DFT results

NbWMo$_{2}$ in Cmm2, No. 35, neutral Mo vacancy (14-fold site), 36-atom supercell, elemental reference states by DFT-PBE → ΔE$_{f}$ 3.61 eV
NbSeTe in P3m1, No. 156, neutral Se vacancy (site 3 of 4), 36-atom supercell, elemental reference states by rev-vdW-DF2 (remark: doubtful: it includes the strain energy of another functional's geometry) → ΔE$_{f}$ 2.58 eV
KFe$_{2}$As$_{2}$ in I4/mmm, No. 139, neutral As-on-Fe antisite defect, 25-atom supercell, elemental reference states by DFT-PBEsol → ΔE$_{f}$ 1.29 eV
aluminium in Fm$\bar{3}$m, No. 225, neutral interstitial Al, 27-atom supercell, elemental reference states by DFT-PBE → ΔE$_{f}$ 3.99 eV
niobium diarsenide in C2/m, No. 12, neutral interstitial B atom, niobium-rich, 36 atoms/cell by PET-OMAD-S+D3(BJ) (machine-learned potential) → ΔE$_{f}$ 1.68 eV
In$_{2}$PAs in Pm, No. 6, neutral As-on-In antisite defect (site 6 of 6), 24-atom supercell, elemental reference states by PBE+D3(BJ) (remark: doubtful: it includes the strain energy of another functional's geometry) → ΔE$_{f}$ 1.56 eV
Zr$_{3}$SiO$_{8}$ in Cmmm, No. 65, neutral Zr vacancy (site 1 of 2), 24-atom supercell, elemental reference states by DFT-PBE (remark: doubtful: it includes the strain energy of another functional's geometry) → ΔE$_{f}$ 14.58 eV
W$_{4}$S$_{7}$Se in P3m1, No. 156, neutral W vacancy (site 1 of 4), 48-atom supercell, elemental reference states by r2SCAN+D3(BJ) (remark: doubtful: it includes the strain energy of another functional's geometry) → ΔE$_{f}$ 6.57 eV
Zr$_{2}$IrAuSn$_{2}$ in R3m, No. 160, neutral Au vacancy, 24-atom supercell, elemental reference states by DFT-PBEsol → ΔE$_{f}$ 2.66 eV
IrCuAl$_{4}$ in I422, No. 97, neutral interstitial O atom, 24-atom supercell, elemental reference states by MACE-MPA-0 (machine-learned potential) → ΔE$_{f}$ -4.27 eV
InAlPSb in R3m, No. 160, neutral In-on-Al antisite defect, 28-atom supercell, elemental reference states by PET-OMAD-S (machine-learned potential) → ΔE$_{f}$ 0.20 eV
RuNiAl$_{2}$ in Fm$\bar{3}$m, No. 225, neutral Ru vacancy, 32-atom supercell, elemental reference states by DFT-PBE (remark: doubtful: it includes the strain energy of another functional's geometry) → ΔE$_{f}$ 0.63 eV